crystal	case	theory	remark	highest filled level relative to the polar Pca21 film's (aligned at the anions) [eV]	lowest empty level relative to the polar Pca21 film's (aligned at the anions) [eV]
monoclinic ZrO₂, space group P21/c, doped with yttrium (6.25% of cation sites) and containing 1.56% compensating oxygen vacancies	clamped to the polar phase's (001) plane at 0% biaxial strain, in its own lowest orientation, one quasi-random Zr30Y2O63 cell	HSE06 on r²SCAN+rVV10 geometries	not checked against measurements	-0.09	0.25
antipolar orthorhombic (Pbca) Hf0.5Zr0.5O2 with Ce on 6.25% of the cation sites	clamped to the polar phase's (111) plane at -3% biaxial strain, in its own lowest orientation, one quasi-random Hf15Zr15Ce2O64 cell	HSE06 on r²SCAN+rVV10 geometries	not checked against measurements	-0.12	0.07
Si-doped antipolar orthorhombic Pbca Hf₀.₅Zr₀.₅O₂ with 6.25% of the cation sites occupied by Si	clamped to the polar phase's (001) plane at -2% biaxial strain, in its own lowest orientation, one quasi-random Hf15Zr15Si2O64 cell	HSE06 on r²SCAN+rVV10 geometries	not checked against measurements	0.04	-0.20
tetragonal P42/nmc Hf₀.₅Zr₀.₅O₂ with Ca substituting 3.12% of the cation sites and charge-compensating vacancies on 1.56% of the O sites	clamped to the polar phase's (111) plane at -1% biaxial strain, in its own lowest orientation, one quasi-random Zr16Hf15CaO63 cell	HSE06 on r²SCAN+rVV10 geometries	not checked against measurements; the tetragonal cell is distorted, and is tetragonal only on average	-0.03	0.43
tetragonal P42/nmc Hf₀.₅Zr₀.₅O₂ with Y substituting 6.25% of the cation sites and charge-compensating vacancies on 1.56% of the O sites	clamped to the polar phase's (111) plane at 0% biaxial strain, in its own lowest orientation, one quasi-random Hf15Zr15Y2O63 cell	HSE06 on r²SCAN+rVV10 geometries	not checked against measurements	-0.13	0.80
antipolar orthorhombic (Pbca) Hf₀.₅Zr₀.₅O₂ doped with 6.25 cat.% La, charge-compensated by oxygen vacancies on 1.56% of the O sites	clamped to the polar phase's (001) plane at +3% biaxial strain, in its own lowest orientation, one quasi-random Hf15Zr15La2O63 cell	HSE06 on r²SCAN+rVV10 geometries	not checked against measurements	0.02	0.36
polar Pca2₁ phase of ZrO₂ with 6.25 cat.% Al and compensating vacancies on 1.56% of O sites	clamped to the polar phase's (001) plane at +1% biaxial strain, in its own lowest orientation, one quasi-random Zr30Al2O63 cell	HSE06 on r²SCAN+rVV10 geometries	not checked against measurements	-0.01	0.02
tetragonal P42/nmc HfO₂ with Ba substituting 3.12% of the cation sites and charge-compensating vacancies on 1.56% of the O sites	clamped to the polar phase's (111) plane at +2% biaxial strain, in its own lowest orientation, one quasi-random Hf31BaO63 cell	HSE06 on r²SCAN+rVV10 geometries	not checked against measurements; the tetragonal cell is distorted, and is tetragonal only on average	0.00	0.28